Computed values

When LiAsSeS in Pm is calculated with hybrid DFT (HSE06), the theoretical energy gap is 0.53 eV.
When Y$_{8}$Ge$_{3}$AsS$_{4}$ in R-3m is calculated with DFT (r2SCAN), the reflectivity at 450 nm is 32 %, the reflectivity at 550 nm is 34 %, the reflectivity at 633 nm is 36 % and the reflectivity at 650 nm is 36 %.
When La$_{2}$MoO$_{6}$ in P2$_{1}$/c is calculated with r2SCAN shifted to the HSE06 gap, the threshold energy for direct absorption of 1 per micrometer is 4.05 eV, the theoretical absorption threshold measured from the band-gap energy is 0.31 eV, the threshold energy for direct absorption of 10 per micrometer is 4.34 eV, the absorption coefficient at 589 nm from direct transitions is 0.00 per μm and the limiting efficiency of a 0.5-micrometre-thick solar cell based on the direct absorption spectrum is 0.0 %.
When AlSb$_{3}$Se$_{6}$ in P2$_{1}$/m is calculated with r2SCAN+rVV10, the E_above_hull is 95 meV/atom, the atomisation energy per atom is 3.20 eV atom⁻¹, the mass per unit volume is 5.18 g/cm^3 and the spin-orbit-corrected formation energy per atom is -0.364 eV atom⁻¹.
When Rb$_{2}$KTl$_{3}$F$_{6}$ in C2/m is calculated with r2SCAN+SOC, the SOC-induced valence-band spin splitting is 0.00 meV, the valence-band spin-splitting strength α$_{v}$ is 0.00 eV Å, the energy separation of the spin-split conduction bands is 0.00 meV and the conduction-band spin-splitting coefficient α is 0.00 eV Å.
We ran r2SCAN+rVV10 on Rb2BiNpSe4 in P2/m and found that its average net Bader charge per Rb atom is 0.79 e, its average net Bader charge per Bi atom is 1.19 e, its average net Bader charge per Np atom is 1.80 e and its average net Bader charge per Se atom is -1.14 e.
We ran r2SCAN+rVV10 on BaAg$_{2}$GeSe$_{4}$ in I222 and found that its m$_{h}$* (∥ a) is 0.32 m0, its m$_{h}$* along b is 0.32 m0 and its m$_{h}$* (∥ c) is 0.61 m0.
When ZnFe2(SeO3)4 in Pc is calculated with r2SCAN+U shifted to the HSE06 gap, the refractive index n (λ → ∞) is 1.95, the high-frequency dielectric constant ε$_{∞}$ is 3.80, the index of refraction n for 589 nm light is 2.02, the long-wavelength Δn is 0.032, the double refraction for 589 nm light is 0.033 and the Abbe number is 18.
When CuCrZrS$_{4}$ in P2/m is calculated with DFT (r2SCAN), the effective mass of holes in a direction inclined at 18° to [101] is 0.26 m0, the m$_{h}$* along b is 0.90 m0 and the effective mass of holes in a direction inclined at 17° to [10−1] is 2.4 m0.
When TiV2Ga3 in Cmmm is calculated with DFT (r2SCAN), the cell volume per atom is 14.7 Å³ per atom.
When Ti3Rh4Cu in P4/mmm is calculated with DFT (r2SCAN), the unscreened free-carrier plasma energy ħω_p is 3.50 eV, the lowest bare plasma energy over all polarisations is 3.09 eV, the energy of the lowest plasmon mode is 10.73 eV, the solar absorptance of an opaque sample is 43 %, the visible light transmittance of a 10 nm film is 17 % and the width of the photon-energy range with hyperbolic dispersion is 0.00 eV.
We ran DFT (r2SCAN) on Rb$_{2}$Pb(CO$_{3}$)$_{2}$ in R-3m and found that its electron DOS mass m$_{de}$ is 1.5 m0, its conduction band effective density of states N$_{c}$ at 300 K is 4.5e+19 per cm³, its energy of the next conduction band above the lowest one is 1.81 eV, its m$_{h}$ is 2.8 m0, its density of states effective mass of holes is 3.7 m0 and its effective density of states for holes at T = 300 K is 1.8e+20 per cm³.
When KDy(SeO$_{4}$)$_{2}$ in P-3 is calculated with DFT (r2SCAN), the ab-plane effective electron mass is 0.58 m0 and the electron effective mass m$_{e}$* along the c direction is 0.68 m0.
When NaTlIn2I4 in P2/m is calculated with r2SCAN+rVV10, the sodium electric field gradient (V$_{zz}$) is 0.053 ×10²¹ V/m², the electric field gradient asymmetry η at the sodium nucleus is 0.26, the magnitude of C$_{Q}$(Na) is 0.134 MHz, the highest ν$_{NQR}$(Na) is 0.068 MHz, the thallium electric field gradient (V$_{zz}$) is -1.97 ×10²¹ V/m² and the electric field gradient asymmetry η at the thallium nucleus is 0.49.
We ran DFT (r2SCAN) on barium aluminum borate difluoride (BaAl(BO$_{3}$)F$_{2}$) in P-62c and found that its dE_g/dP is 110 meV/GPa, its theoretical ∂E$_{g}$/∂(ln V) is -8.26 eV, its theoretical rate of change of the minimum vertical gap with the natural logarithm of volume is -7.39 eV and its bulk modulus under hydrostatic loading is 74.8 GPa.
We ran DFT (r2SCAN) on MgVO(AsO4) in P212121 and found that its electron DOS mass m$_{de}$ is 24 m0, its conduction band effective density of states N$_{c}$ at 300 K is 2.9e+21 per cm³, its spacing of the two lowest conduction bands in the spin channel of the CBM is 0.00 eV, its m$_{h}$ is 28 m0, its density of states effective mass of holes is 13 m0 and its effective density of states for holes at T = 300 K is 1.1e+21 per cm³.